First-principles data

Formula, Case, Theory, Remark, Least positive Hirshfeld charge on one Li atom [e], Most positive Hirshfeld charge on one Li atom [e], Least positive Hirshfeld charge on one Cl atom [e], Most positive Hirshfeld charge on one Cl atom [e], Lowest Hirshfeld spin population on one Li atom, Highest Hirshfeld spin population on one Li atom
gaseous [(LiCl)2]⁻, "doublet, rearranged, anion of: lithium chloride dimer", ωB97X-D3(BJ), the ion is at best metastable, -0.24, 0.30, -0.61, -0.45, 0.03, 0.94